Simulation summary

formula	space group	case	method	remark	result
H-covered Ge(100)-p(2×1) with all dimers doubly occupied (one H per dimer Ge)	-	Al atom (in C2H6Al; bonded to 2 C, and to Ge of the surface) of the adsorbed product of the step Ge-H* + AlMe3 → Ge-AlMe2* + CH4, coverage 0.78 × 10¹⁴ cm⁻²	r²SCAN+rVV10	the product may have lower forms	bond length Al-C 1.95 Å; bond length Al-Ge (to the surface) 2.47 Å; height above the adsorbate-free surface's top heavy atom 2.3 Å
surface reaction Mo(NH2)Cl5(ads) + H(ads) → Mo(NH2)Cl4(ads) + HCl(ads) on Mo/N-terminated β-Mo2N(001)	-	-	optB88-vdW//rev-vdW-DF2	this method puts whole depositions too far uphill	reaction energy (each species adsorbed separately) -0.99 eV
tausonite (TiSrO3)	-	Mn replacing Sr	HSE06	less sure for a partly filled d or f shell; the carriers may be the host's own; a charge may not be stable; the host's gap is unsure; this method missed its lab check	transition level above valence band (+3/+2) 0.38 eV; transition level below conduction band (+3/+2) 2.95 eV
Pmc21 MgZnO2 doped with 1.3×10^21 cm^-3 In on Zn sites (6.25% substitution)	-	periodically doped ordered alloy, neutral impurities, r2SCAN cell parameters from before doping, excluding SOC	HSE06 on r²SCAN geometries	this method missed its lab check	Fermi level above the valence band edge 4.548 eV; rise of the absorption edge 0.719 eV; optical effective mass of the electrons 0.485 m_e; unscreened plasma energy 1.94 eV
ZnTe (F-43m) with 6.25% of the Zn atoms replaced by Li (1.1×10²¹ cm⁻³)	-	periodic dopant array, charge state q = 0, cell fixed to the undoped r2SCAN+rVV10 lattice, no SOC	TASK on r²SCAN geometries	the same calculation in HSE06 missed its lab check	rise of the absorption edge (undoped host with as many holes in rigid bands) 0.452 eV; optical effective mass (undoped host with as many holes in rigid bands) 0.537 m_e; unscreened plasma energy (undoped host with as many holes in rigid bands) 1.69 eV
gaseous BMe3(OMe2)	-	name: (dimethyl ether)trimethylboron	B2GP-PLYP-D3(BJ)//ωB97X-D3(BJ)	not checked against measurements	vertical ionization energy 9.74 eV; adiabatic ionization energy 8.22 eV
2H-WSe2	P63/mmc	Cl on Se's site next to Cl on Se's site, 2H polytype, at the measured lattice, charge -1, C2v but nearly D3h symmetry, atom: one of the defect's two Cl, with 3 W as neighbours	r2SCAN	-	single-atom (Einstein) wavenumber (stiffest axis, with all other atoms held) 227 cm-1; single-atom (Einstein) wavenumber (middle axis, with all other atoms held) 205 cm-1; single-atom (Einstein) wavenumber (softest axis, with all other atoms held) 190 cm-1
stibnite Sb2S3	Pnma	interstitial Na	HSE06	the carriers may be the host's own; a lower state may be missing; a further charge may be stable; this method missed its lab check	only stable charge 1 e